Crystal	Space group	Case	Method	Remark	Result
zircon-type ZrSiO4	-	Ru_Si, 1/8 substitution	DD-RSH-CAM	-	theoretical HOMO-LUMO energy gap ΔE_HL 3.890 eV; total spin magnetic moment of the cell 2 Bohr magnetons; maximum spin magnetic moment on a single atom 1.191 Bohr magnetons
InAl3As4	P3m1	neutral As vacancy (site 2 of 4), 32-atom cell	r²SCAN	doubtful: the moment doesn't fit the electron count, so bands are partly filled on this k-mesh	theoretical HOMO-LUMO energy gap ΔE_HL 0.000 eV
In3As2Sb	Pmm2	Se_As (site 2 of 3), 12.5% Se substitution	HSE	-	theoretical HOMO-LUMO energy gap ΔE_HL 0.000 eV
Hg8STe7	Fmm2	neutral V_Hg (site 1 of 4), 32-atom supercell	GGA-PBEsol	-	theoretical HOMO-LUMO energy gap ΔE_HL 0.000 eV
Hg6S2Se3Te	P-4m2	-	HSE	-	theoretical HOMO-LUMO energy gap ΔE_HL 0.000 eV
CdGa4P4S	Cm	Ti substituting for Ga (site 2 of 4), 1 in 12	HSE	-	theoretical HOMO-LUMO energy gap ΔE_HL 1.492 eV; total spin magnetic moment of the cell 1 Bohr magnetons; maximum spin magnetic moment on a single atom 0.826 Bohr magnetons
Sn3Si4Ge7	R3	C substituting for Ge (site 2 of 3), 1 in 14	GGA-PBEsol	-	theoretical HOMO-LUMO energy gap ΔE_HL 0.084 eV
BaWN3	P1	neutral V_Ba (site 1 of 2), 30-atom supercell	HSE	-	theoretical HOMO-LUMO energy gap ΔE_HL 1.233 eV; maximum spin magnetic moment on a single atom 0.288 Bohr magnetons
MgCd2S2Se	Imm2	As_Se, 1/5 substitution	r2SCAN+D3(BJ)-ATM	-	theoretical HOMO-LUMO energy gap ΔE_HL 0.605 eV
SiO2	P1	Nb_Si (site 2 of 4), 25% Nb substitution	GW (G₀W₀@r2SCAN)	-	theoretical HOMO-LUMO energy gap ΔE_HL 4.098 eV
Ca2HgI4	R-3m	neutral Ca_I (site 1 of 2), 28-atom supercell	HSE	-	theoretical HOMO-LUMO energy gap ΔE_HL 0.000 eV; maximum spin magnetic moment on a single atom 0.090 Bohr magnetons
In6AsSb5	P1	-	DFT-LDA	-	theoretical HOMO-LUMO energy gap ΔE_HL 0.000 eV